Computed values

| crystal | case | method | remark | result |
|---|---|---|---|---|
| α-AlF$_3$(01$\bar{1}$2) at the hexacoordinated surface site | ligand transfer F* + Ga(CH3)3 → CH3* + GaF(CH3)2, which hands CH3 to a top Al atom (originally bonded to 6 F), A = 1.92 nm² per surface cell | rev-vdW-DF2//r2SCAN+rVV10 | not checked against measurements | adsorption energy before reaction (negative if bound) -1.21 eV; energy of the separated products relative to the separated reactants 0.65 eV; energy of the adsorbed product state with respect to the separated reactants -1.38 eV; E$_{des}$(product) 2.03 eV |
| H/Si(001)-(2×1) surface | reaction GeH3SiH3(g) + H* → GeH3* + SiH4(g) (exchange with a surface group; the molecule's Ge atom gives one of its own H atoms to the leaving group, and takes the surface's) at a surface Ge atom next to Si, lateral cell size 2.36 nm² | rev-vdW-DF2//r2SCAN+rVV10 | not checked against measurements | reactant adsorption energy (negative if bound) -0.37 eV; E$_{rxn}$ (non-interacting reactants to non-interacting products) -0.44 eV; pre-desorption reaction energy E$_{rxn}$ (vs. separated reactants) -0.68 eV; ΔE$_{des}$ (gaseous product) 0.23 eV |
| H-terminated Ge(110) (one H per surface Ge atom) | etch step (*Ge)(*GeH)2Ge(OCH3) + HF(g) → (*Ge)(*GeH)GeF(OCH3) + *GeH2 (HF breaking the Ge-Ge chain bond), 1.36 nm² slab model | rev-vdW-DF2//r2SCAN+rVV10 | not checked against measurements | reactant adsorption energy (negative if bound) -0.47 eV; reaction energy from separated reactants to product 0.65 eV; reaction energy at the most favourable site found (product relative to separated reactants) 0.57 eV |
| clean GaN(11-20) | reaction Zn(C2H5)2(g) → ZnC2H5* + C2H5* (dissociative adsorption; ZnC2H5 goes to the N atom and C2H5 to the Ga atom) at two bonded surface atoms (bare Ga and bare N), 1.14 nm² cell | HSE06-D3(BJ)//r2SCAN+rVV10 | not checked against measurements | reactant adsorption energy (negative if bound) -1.55 eV; reaction energy relative to the separated reactants -2.22 eV |
| hydroxylated monoclinic HfO2(001), with 7.6 bridging OH per nm² | reaction O-Zr(NMe2)3* + H2O → O-Zr(NMe2)2(OH)* + HNMe2 (co-reactant's ligand exchange; following O-H* + Zr(NMe2)4 → O-Zr(NMe2)3* + HNMe2; the grafted Zr is bonded to two O and one OH of the surface), 1.06 nm² cell | rev-vdW-DF2//r2SCAN+rVV10 | not checked against measurements | reactant adsorption energy (negative if bound) -0.89 eV; E$_{rxn}$ (non-interacting reactants to non-interacting products) -0.41 eV; reaction energy from separated reactants to separated products at the most favorable site found -0.98 eV; pre-desorption reaction energy E$_{rxn}$ (vs. separated reactants) -1.33 eV; ΔE$_{des}$ (gaseous product) 0.93 eV |
| α-quartz SiO$_2$(10$\bar{1}$0) with 7.6 vicinal silanols per nm² | reaction O-H* + WF6 → O-WF5* + HF (first ligand exchange), lateral cell area of 1.31 nm² | RPBE//r2SCAN+rVV10 | not checked against measurements | adsorption energy before reaction (negative if bound) 0.25 eV; reaction energy with both reactants and products at infinite separation 0.69 eV; pre-desorption reaction energy, from separated reactants to adsorbed products 1.34 eV; energy required to desorb the gaseous product -0.65 eV |
| (000$\bar{1}$) face of 4H-SiC with a monolayer of F, one on each top C atom | etch step F(g) → F (on its neighbour Si), with the surface's C-Si parted (the first reaction of F• near the C-Si back bond of (*Si)3CF), A = 0.98 nm² per surface cell | HSE06-D3(BJ)//r2SCAN+rVV10 with a ωB97M-V cluster correction | not checked against measurements; on the hexagonally stacked one of this polytype's two terraces | adsorption energy before reaction (negative if bound) -0.02 eV |
| (111) surface of CaF$_2$ | ligand transfer F* + SiHCl(CH3)2 → Cl* + SiHF(CH3)2, which hands Cl to a top Ca atom (originally bonded to 7 F), A = 1.52 nm² per surface cell | HSE06-D3(BJ)//r2SCAN+rVV10 | not checked against measurements | adsorption energy before reaction (negative if bound) -0.53 eV; energy of the separated products relative to the separated reactants -0.63 eV; energy of the adsorbed product state with respect to the separated reactants -1.13 eV; E$_{des}$(product) 0.50 eV |